{"compound": "m-HfO2", "system": "interstitial Mo (Mo_i), net spin 2 μB at charge +2 and 1 μB at charge +1, in a metastable form at charge +1", "method": "DD-r²SCAN", "mass-weighted displacement ΔQ between the charge states (+2/+1) [amu^½ Å]": 2.28, "largest displacement of an atom between the charge states (+2/+1) [Å]": 0.10}
{"compound": "amorphous indium zinc oxide with an atomic In:Zn ratio of 1:1", "system": "In atom (bonded to 5 O and 1 H; to 6 O without the defect; 2.01 Å from the defect) at an O vacancy holding two H (charge +2; as one H on metal and a hydroxyl; the missing O was bonded to 4 In; nearest metals In at 2.0 Å, In at 2.1 Å, In at 2.4 Å, In at 2.6 Å and In at 3.5 Å)", "method": "LAK on r²SCAN geometries", "remark": "such values missed their lab check, which had only other elements; a learned potential made the glass; the sign means little, as η is near 1", "quadrupole coupling C_Q of ¹¹⁵In [MHz]": 94}
{"compound": "bare Ru(0001)", "system": "MoCl5 adsorbed, 1.01 nm² cell", "method": "transition-state theory on rev-vdW-DF2//r²SCAN+rVV10", "remark": "this method missed its lab check on desorption", "Arrhenius activation energy of molecular desorption (250 °C) [eV]": 5.12, "log10 of the rate constant of molecular desorption in s⁻¹ (150 °C)": -42.6, "log10 of the rate constant of molecular desorption in s⁻¹ (250 °C)": -30.9, "log10 of the rate constant of molecular desorption in s⁻¹ (350 °C)": -23.0, "log10 of the rate constant of molecular desorption in s⁻¹ (450 °C)": -17.3}
{"compound": "the reaction SiClN(CH3)2* → SiN(CH3)2* + Cl* on Si-terminated TaSi2(10-12)", "method": "rev-vdW-DF2", "Si-Cl distance in the transition state (breaking bond) [Å]": 2.52, "magnitude of the transition state's imaginary frequency (rigid slab) [cm-1]": 81, "net Bader charge on the adsorbate in the transition state [e]": -0.59, "zero-point correction to the forward barrier [eV]": -0.04}
{"compound": "PdSi", "space_group": "Pnma, #62", "system": "interstitial Cl (Cl_i)", "method": "DFT-r2SCAN", "remark": "a host atom left its site as it relaxed", "relaxation volume (192-site supercell) [Å³]": 30.9, "distance from the defect atom to the nearest Pd atom [Å]": 2.48, "Bader charge of the Cl defect atom [e]": -0.56}
{"compound": "EtI adsorbed on β-Si3N4(0001) with 6.0 NH2 and 6.0 NH per nm²", "system": "coverage 0.67 per nm², intact", "method": "r²SCAN+rVV10", "remark": "not checked against measurements", "adsorption energy (negative if bound) [eV]": -0.47}
{"compound": "Cu", "system": "Fe on a lattice site (FeCu)", "method": "DFT-r2SCAN", "local moment on the solute [μB]": 2.9, "change in the total moment from the defect [μB]": 3.0}
{"compound": "isolated neutral Ga–Tc atom pair", "system": "lowest electronic state found", "method": "scalar-relativistic r²SCAN", "energy of the next electron configuration found above the lowest (1.4 Å apart) [eV]": 0.47, "energy of the next electron configuration found above the lowest (1.5 Å apart) [eV]": 0.08, "energy of the next electron configuration found above the lowest (1.6 Å apart) [eV]": 0.24, "energy of the next electron configuration found above the lowest (2 Å apart) [eV]": 0.88, "energy of the next electron configuration found above the lowest (2.2 Å apart) [eV]": 0.47}
{"compound": "O at the Σ5 symmetric tilt grain boundary on the (210) plane with [001] tilt axis in fcc Ir", "system": "most stable interstitial site, one solute atom per 0.83 nm²", "method": "DFT-r2SCAN", "remark": "this method missed its lab check", "segregation energy from a substitutional site in bulk Ir (negative if bound) [eV]": -1.36}
{"compound": "TaNi2TeSe", "space_group": "Pnma, #62", "system": "r2SCAN structure, axes b < a < c", "method": "DFT-PBEsol", "remark": "without dispersion, so weakly bound layers or chains may lie too far apart", "product ρλ of resistivity and mean free path (constant mean free path, along a) [×10⁻¹⁶ Ω m²]": 13.2, "product ρλ of resistivity and mean free path (constant mean free path, along b) [×10⁻¹⁶ Ω m²]": 16.3, "product ρλ of resistivity and mean free path (constant mean free path, along c) [×10⁻¹⁶ Ω m²]": 392, "product ρλ of resistivity and mean free path (constant mean free path, from the conductivity's mean over directions) [×10⁻¹⁶ Ω m²]": 21.5}
{"compound": "Σ3(774)/(558)[1-10] asymmetric tilt boundary of body-centered cubic molybdenum", "method": "RPBE", "remark": "the same calculation in r2SCAN missed its lab check", "grain boundary energy [J/m²]": 1.773}
{"compound": "gaseous Ge2H4", "system": "name: digermene", "method": "r²SCAN-D4//ωB97X-D3(BJ)", "remark": "this method's mean absolute error is over its lab check's limit", "vertical ionization energy [eV]": 8.14}
{"compound": "a-InGaZnO4 obtained at a quenching rate of 3 K ps⁻¹", "system": "O atom (bonded to 1 In, 1 Ga and 2 Zn; to 1 In, 1 Ga and 1 Zn without the defect; 2.53 Å from the defect) at interstitial H (charge -1; as a hydroxyl; nearest metals Zn at 2.3 Å, Zn at 2.5 Å, In at 2.6 Å, In at 2.6 Å and Ga at 3.0 Å)", "method": "LAK on r²SCAN geometries", "remark": "such values missed their lab check; a learned potential made the glass; it may ionize in a larger cell; metals trap two of the electrons, and in HSE06 such forms are almost never as stable as charge +1", "quadrupole coupling C_Q of ¹⁷O [MHz]": -1.91}
{"compound": "N2 on NH/Rh(111) at a precoverage of 7.9 NH/nm²", "system": "1.01 nm² cell", "method": "rev-vdW-DF2", "remark": "this method missed its lab check on clean surfaces", "adsorption energy (negative if bound) [eV]": -0.27, "change in adsorption energy from the clean surface (positive if weaker) [eV]": 0.37}
{"compound": "AlN", "system": "Zn atom occupying an Al lattice site neighboring interstitial H (Zn_Al–H_i), charge 0, C3v symmetry", "method": "RPBE at r²SCAN's lattice", "bond length H-N (at the defect) [Å]": 1.020}
{"compound": "beta-Ga2O3", "system": "N atom occupying an O lattice site neighboring a Si atom occupying a Ga lattice site (NO–SiGa), in its lowest form at each charge", "method": "DFT-r2SCAN", "remark": "the pair may not be bound; not checked against measurements", "relaxation volume (charge +1, Fermi level at the valence band top) [Å³]": -2.8, "relaxation volume (charge +1, Fermi level at the conduction band bottom) [Å³]": 4.4}